First-principles data

crystal & space group & case & functional & remark & result \\
\hline
cubic boron arsenide & - & H$_{i}$ defect, total magnetic moment 1 μB for q = 0 and 0 μB for q = -1, metastable configuration at q = -1 & HISS & such values missed their lab check & E(q = 0, R$_{eq}$ of q = -1) − E(q = 0, R$_{eq}$ of q = 0) 0.22 eV; mean number of phonons emitted (Huang–Rhys factor) on relaxing in charge state 0 from the charge -1 geometry 9.5; effective phonon energy ħΩ in charge state 0, along the 0/-1 configuration coordinate 23 meV; E(q = -1, R$_{eq}$ of q = 0) − E(q = -1, R$_{eq}$ of q = -1) 0.17 eV; mean number of phonons emitted (Huang–Rhys factor) on relaxing in charge state -1 from the charge 0 geometry 8.7; effective phonon energy ħΩ in charge state -1, along the 0/-1 configuration coordinate 20 meV \\
zinc-blende indium phosphide & F$\bar{4}$3m, no. 216 & O$_{i}$ defect, charge 0, C1 but nearly Cs symmetry, local vibrational mode: the 4th highest of 5 found about its light atoms, mostly of atoms other than the defect's O & r2SCAN & the defect has a further local mode, which wasn't calculated; may lie within the host's longitudinal optical band & harmonic frequency 354 cm⁻¹ \\
the gas-phase protolysis WF6 + CH3C(O)OH → W(CH3C(O)O)F5 + HF & - & - & CCSD(T)//ωB97X-D3(BJ) & the same calculation in ωB97M-V missed its lab check on transition metals' reaction enthalpies & enthalpy change of the reaction at 298 K 29.3 kJ/mol \\
zinc-blende Si$_{0.5}$Ge$_{0.5}$ & - & Mn$_{Si}$ defect, an ordered alloy, charge -2, spin 5/2, about Td symmetry, nucleus: Si with 4 Ge at 2.39 to 2.40 Å, 7.88 Å from the atom with the most spin, mean of 12 alike & HSE06 & - & local spin population from Voronoi analysis 0.003 electrons; p-orbital spin population in the atom's PAW sphere 0.001 electrons \\
zinc-blende gallium antimonide & - & O$_{Sb}$ defect, net magnetization 0 μB (q = +1), 1 μB (q = 0) & DD-r²SCAN & one charge is never the lowest (negative U) & total mass-weighted distortion ΔQ (+1/0) 5.43 amu^½ Å; ΔR$_{max}$ between charge states +1 and 0 0.59 Å \\
In-Ga-O in the amorphous phase (In:Ga at. ratio 1:1) & - & Ga atom (with a share of the trapped electrons; neighbours O at 1.87, 1.89 and 1.89 Å; nearest metal Ga at 2.40 Å; 3.89 Å from the defect) at interstitial H (charge -1; as a hydroxyl; nearest metals Ga at 2.6 Å, In at 2.6 Å, In at 2.6 Å, Ga at 3.1 Å and In at 3.2 Å) & r2SCAN & a learned potential made the glass; it may ionize in a larger cell; metals trap two of the electrons, and in HSE06 such forms are almost never as stable as charge +1; includes a lasting rearrangement of the glass & change in s-orbital occupation in the atomic sphere relative to the same atom in the defect-free structure 0.11 \\
reaction SiH$_{4}$* → SiH$_{3}$* + H* on Si-terminated tetragonal MoSi$_{2}$(112) precovered with 4.0 PF$_{3}$ per nm² & - & A = 1.24 nm² & rev-vdW-DF2 & this method missed its lab check on clean surfaces' barriers; the layer has a lower arrangement that the search missed; the surface itself rearranges; counts from the reactant's rearranged layer; the top may be too high, as its layer is in a higher form than the reactant's; the search may have missed a lower arrangement of the layer & saddle-point energy with respect to the gaseous reactant 0.51 eV; ΔE$_{TS}$ relative to the clean surface (gas-phase reference for both) 0.28 eV \\
gas-phase dissociative electron attachment e⁻ + TiPh(OMe)3 → Ti(OMe)3⁻ + Ph & - & - & B2GP-PLYP-D3(BJ)//ωB97X-D3(BJ) & not checked against measurements & 0 K thermochemical threshold energy 3.09 eV \\